Simulation summary

crystal & system & functional & result \\
\hline
third TS in the Ge-O bond-breaking reaction between HF₂⁻(aq) and the GeO₂ model cluster Ge(OGeH₃)(OH)₂-OGeH₃ & 3 further explicit waters, etchant at 1 mol/L, associative path; at this point: Ge-O breaks & ωB97M-V/SMD//B3LYP-D4 & Ge-O Wiberg bond order (bond to the leaving group) 0.09; intrinsic atomic orbital charge on the central Ge 1.79 e; intrinsic atomic orbital charge on the leaving O -0.86 e \\
TS2 of Ge-O bond cleavage in the SiGe model cluster Ge(SiH₃)₃-OH under aqueous acid hydrolysis with H₃O⁺ & 3 further explicit waters, etchant at 1 mol/L, associative path; at this point: Ge-O breaks and H transfer & ωB97M-V/SMD//B3LYP-D4 & Ge-O Wiberg bond order (bond to the leaving group) 0.09; intrinsic atomic orbital charge on the central Ge 0.27 e; intrinsic atomic orbital charge on the leaving O -0.76 e \\
fourth intermediate in the aqueous cleavage of the Ge-O bond of GeF3-OSi(OH)3 (a cluster model of a silicate of Ge) by H3PO4 & 3 further explicit waters, etchant at 1 mol/L, associative path; at this point: adduct & ωB97M-V/SMD//B3LYP-D4 & Ge-O Wiberg bond order (bond to the leaving group) 0.42; intrinsic atomic orbital charge on the central Ge 1.84 e; intrinsic atomic orbital charge on the leaving O -0.84 e \\
intermediate in the aqueous cleavage of the Ge-O bond of GeH3-OH by OH⁻ & 3 further explicit waters, etchant at 1 mol/L, associative path; at this point: adduct & ωB97M-V/SMD//B3LYP-D4 & Ge-O Wiberg bond order (bond to the leaving group) 0.44; intrinsic atomic orbital charge on the central Ge 0.79 e; intrinsic atomic orbital charge on the leaving O -0.93 e \\
first transition state in the aqueous cleavage of the Ge-O bond of Ge(GeH3)(OH)2-OGeH3 (a cluster model of germanium's native oxide) by H3PO4 & 3 further explicit waters, etchant at 1 mol/L, associative path; at this point: Ge-O forms and H transfer & ωB97M-V/SMD//B3LYP-D4 & Ge-O Wiberg bond order (bond to the leaving group) 0.64; intrinsic atomic orbital charge on the central Ge 1.33 e; intrinsic atomic orbital charge on the leaving O -0.83 e; Ge-O Wiberg bond order (forming bond) 0.05 \\
the second transition state in the aqueous cleavage of the Ge-O bond of GeH(GeH3)2-OH (a cluster model of germanium) by F⁻ & 3 further explicit waters, etchant at 1 mol/L, associative path; at this point: Ge-O breaks and 2 H transfers & ωB97M-V/SMD//B3LYP-D4 & Ge-O Wiberg bond order (bond to the leaving group) 0.15; intrinsic atomic orbital charge on the central Ge 0.61 e; intrinsic atomic orbital charge on the leaving O -0.76 e \\
TS2 of the aqueous GeH(SiH₃)₂-OH + H2O reaction (Ge–O cleavage, cluster model of SiGe) & 3 further explicit waters, in pure water, associative path; at this point: Ge-O breaks and 2 H transfers & ωB97M-V/SMD//B3LYP-D4 & Ge-O Wiberg bond order (bond to the leaving group) 0.27; intrinsic atomic orbital charge on the central Ge 0.43 e; intrinsic atomic orbital charge on the leaving O -0.73 e \\
the second intermediate in the aqueous cleavage of the Ge-O bond of Ge(OH)-OGeOH (a cluster model of GeO) by F⁻ & 3 further explicit waters, etchant at 1 mol/L, associative path; at this point: adduct & ωB97M-V/SMD//B3LYP-D4 & Ge-O Wiberg bond order (bond to the leaving group) 0.71; intrinsic atomic orbital charge on the central Ge 0.78 e; intrinsic atomic orbital charge on the leaving O -0.93 e \\